Calculated properties

Formula	Space group	System	Functional	Remark	Result
hexagonal RuNbN<sub>2</sub>Br<sub>2</sub>	P-6m2, No. 187	-	PET-OMat-S (machine-learned potential)	doubtful: it relaxed to a cell whose proportions differ from the given one's by over 8%	bulk modulus K 55 GPa
trigonal ZnCoOS	P3m1, No. 156	+2.4% biaxial strain in the (0001) plane, other dimensions held	PBE	-	electronic density of states near the Fermi level (within about 0.2 eV) 0.187 states/eV per atom; mean carrier speed at the Fermi energy 1.361 10⁵ m/s; spin polarization near the Fermi level -88.95 %; largest single-site spin moment (m<sub>max</sub>) 2.606 Bohr magnetons
cubic Rh<sub>2</sub>Ca	Fd-3m, No. 227	at 10 GPa	LAK	-	average volume per atom 17.3 A^3/atom
orthorhombic Ti<sub>2</sub>ZrPb<sub>3</sub>O<sub>9</sub>	Pmm2, No. 25	+2% biaxial strain in the (001) plane, other dimensions held	r2SCAN	-	average nearest-neighbor distance 2.034 Å; d<sub>min</sub>(Ti–first shell) 1.749 Å; first-shell Ti bond distance (max.) 2.065 Å